Compound & Space group & System & Method & Result \\
\hline
In4Ga2Se5S & P3m1 & - & r2SCAN+D3(BJ) & lattice parameter a 3.904 Å; lattice parameter c 24.81 Å \\
SrAlNbO5 & C2/c & Sn_Nb center, on 1 of 4 sublattice sites & r2SCAN & lattice parameter a 6.878 Å; b-axis length 9.169 Å; lattice parameter c 7.474 Å; average of the 6 shortest interatomic distances from the doping site 2.050 Å; volume change per atom 1.046 % \\